{"formula": "BaPt2Au", "sg": "R-3m", "xc": "r2SCAN", "Fermi-level density of states [per eV per atom]": 0.52}
{"formula": "Ta4LaN6", "sg": "#63", "xc": "r2SCAN", "mean Bader effective charge Q_B of La [e]": 1.88, "mean Bader effective charge Q_B of Ta [e]": 2.15, "mean Bader effective charge Q_B of N [e]": -1.75}
{"formula": "InNi2Dy2", "sg": "#65", "xc": "r2SCAN", "formation energy per atom [eV per atom]": -0.57}
{"formula": "La2Ni4PdP3", "sg": "P-4m2", "xc": "r2SCAN", "optical absorption per unit volume of a small spherical particle in water between 400 and 700 nm [μm²/μm³]": 17, "optical absorption per unit volume of a small spherical particle in water between 700 and 1350 nm [μm²/μm³]": 5.8}
{"formula": "Ba2O2F2", "sg": "#12", "xc": "r2SCAN", "energy separation ΔE to the next valence band [eV]": 0.14}
{"formula": "PtSmP", "sg": "#187", "xc": "r2SCAN", "Re(ε) at 633 nm": 2.6, "imaginary dielectric function ε_2(633 nm)": 13}
{"formula": "Na3AsSO3·7H2O", "sg": "#4", "xc": "r2SCAN", "DOS effective mass m_d* of the conduction band [m₀]": 0.54, "conduction-band effective DOS at 300 K [cm^-3]": 1e+19, "gap to the next-higher conduction band [eV]": 0.78, "hole effective mass [m₀]": 22, "valence-band density-of-states effective mass [m₀]": 15, "valence band effective density of states N_v at 300 K [cm^-3]": 1.5e+21}
{"formula": "Mg2CuF6", "sg": "#136", "xc": "r²SCAN+U", "formation energy per atom [eV per atom]": -3.18}